Computed values

TiGeO4 in Cmmm
functional: r2SCAN+rVV10
calculated direct band gap: 1.71 eV

VO(AsO4) in P21/c
functional: r2SCAN
bulk modulus B: 46 GPa

Heusler Cu₂HfAl
functional: r2SCAN
volume: 14.6 Å³/atom

Zn₃SeS₂ in Cc
functional: HSE06
calculated energy band gap: 2.90 eV

chalcopyrite CdSiAs₂, light: sun, lifetime: 1, gap: HSE06, bands: semilocal
functional: HSE06, with r2SCAN's spin-orbit correction
calculated cell absorber E_g: 1.39 eV
observed: band gap 1.6 eV

A15 Nb3Pt in Pm-3n, (310) surface
functional: r2SCAN
specific surface energy: 2.63 J/m2

(1 1 0) MgIn₁₆Ge₇Te₃₂ surface in I4̄
functional: r2SCAN
specific surface energy: 0.26 J/m2

BaZnB₂O₅ in C2
functional: HSE06
calculated direct band gap: 5.93 eV